Computed values

compound; symmetry; system; method; remark; result
TaScCa2O6(10-1) surface; P21/c; -; the study of adsorption in HSE06 (starting from r²SCAN's structures); -; adsorption energy of H by HSE06 0.81 eV
D022 TiAl3; I4/mmm; (112) surface; the study of adsorption in HSE06 (starting from r²SCAN's structures); -; adsorption energy of H by HSE06 -0.65 eV
Ga3Cu2Y(11-21) surface; P6/mmm; -; the study of adsorption in HSE06 (starting from r²SCAN+rVV10's structures); -; adsorption energy of H by HSE06 -0.243 eV
Zn2Pd2Sr(114) surface; I4/mmm; -; the study of adsorption in HSE06 (starting from r²SCAN's structures); -; "adsorption energy of H by HSE06 -0.607 eV; adsorption energy of CO by HSE06 -1.00 eV; adsorption energy of H less that of CO by HSE06 0.39 eV"
Zr6N5(131) surface; C2/m; -; the study of adsorption in HSE06 (starting from r²SCAN's structures); -; "adsorption energy of H by HSE06 -0.59 eV; adsorption energy of OH by HSE06 -1.319 eV; adsorption energy of H less that of OH by HSE06 0.73 eV"
NiScB2(001) surface; Pnma; -; the study of adsorption in HSE06 (starting from r²SCAN's structures); -; "adsorption energy of H by HSE06 -0.59 eV; adsorption energy of CO by HSE06 -2.175 eV; adsorption energy of H less that of CO by HSE06 1.58 eV"
In6Ni4Y(20-21) surface; P-6m2; -; the study of adsorption in HSE06 (starting from r²SCAN's structures); on one of two sides that nearly tie; "adsorption energy of H by HSE06 -0.53 eV; adsorption energy of CO by HSE06 -1.649 eV; adsorption energy of H less that of CO by HSE06 1.12 eV"
Ni7CoSi8(-111) surface; P-1; -; the study of adsorption in HSE06 (starting from r²SCAN's structures); -; "adsorption energy of H by HSE06 -0.52 eV; adsorption energy of CO by HSE06 -1.435 eV; adsorption energy of H less that of CO by HSE06 0.91 eV"
orthorhombic Sr2Si; Pnma; (001) surface; the study of adsorption in HSE06 (starting from r²SCAN's structures); at this coverage; adsorption energy of H by HSE06 -0.28 eV
Zr2O(0001) surface; P312; -; the study of adsorption in HSE06 (starting from r²SCAN's structures); on one of two sides that nearly tie; adsorption energy of H by HSE06 -1.12 eV
Ti3WC4; R-3m; (01-18) surface; the study of adsorption in HSE06 (starting from r²SCAN's structures); -; adsorption energy of H by HSE06 -0.324 eV
ZnMg4O5(101) surface; C2/m; -; the study of adsorption in HSE06 (starting from r²SCAN's structures); at this coverage; adsorption energy of H by HSE06 1.522 eV
Sn3SrSe4(01-111) surface; R-3m; slab: large; the study of adsorption in HSE06 (starting from r²SCAN+rVV10's structures); -; adsorption energy of H by HSE06 1.16 eV
Ni2NdSb2(100) surface; P4/nmm; -; the study of adsorption in HSE06 (starting from r²SCAN's structures); -; "adsorption energy of H by HSE06 -0.75 eV; adsorption energy of Cl by HSE06 -2.22 eV; adsorption energy of H less that of Cl by HSE06 1.46 eV"
Ni3In2Se2; R-3m; (0001) surface; the study of adsorption in HSE06 (starting from r²SCAN's structures); -; "adsorption energy of H by HSE06 -0.276 eV; adsorption energy of CO by HSE06 -0.70 eV; adsorption energy of H less that of CO by HSE06 0.42 eV"
Gd3AlO; Pm-3m; (100) surface; the study of adsorption in HSE06 (starting from r²SCAN's structures); -; adsorption energy of H by HSE06 -0.94 eV
Ti3TaN4; Pm-3m; (100) surface; the study of adsorption in HSE06 (starting from r²SCAN's structures); -; "adsorption energy of H by HSE06 -0.42 eV; adsorption energy of OH by HSE06 -1.243 eV; adsorption energy of H less that of OH by HSE06 0.82 eV"
Ti5In2Sb; I4/mmm; (114) surface; the study of adsorption in HSE06 (starting from r²SCAN's structures); -; "adsorption energy of H by HSE06 -1.556 eV; adsorption energy of CO by HSE06 -3.11 eV; adsorption energy of H less that of CO by HSE06 1.55 eV"
HfNCl; R-3m; (0001) surface; the study of adsorption in HSE06 (starting from r²SCAN+rVV10's structures); -; adsorption energy of H by HSE06 2.28 eV
diamond cubic Si(100) surface; Fd-3m; -; the study of adsorption in HSE06 (starting from r²SCAN's structures); -; adsorption energy of H by HSE06 -0.90 eV
CuBiP2Te6(0001) surface; R-3; -; the study of adsorption in HSE06 (starting from r²SCAN+rVV10's structures); at this coverage; adsorption energy of H by HSE06 0.72 eV
CaBaSi(101) surface; Pnma; -; the study of adsorption in HSE06 (starting from r²SCAN's structures); at this coverage; adsorption energy of H by HSE06 -0.43 eV
Ti3HfN4(201) surface; Cmmm; -; the study of adsorption in HSE06 (starting from r²SCAN's structures); -; "adsorption energy of H by HSE06 -0.38 eV; adsorption energy of Cl by HSE06 -2.36 eV; adsorption energy of H less that of Cl by HSE06 1.98 eV"
MgZn3S4; P-43m; (100) surface; the study of adsorption in HSE06 (starting from r²SCAN's structures); -; adsorption energy of H by HSE06 1.38 eV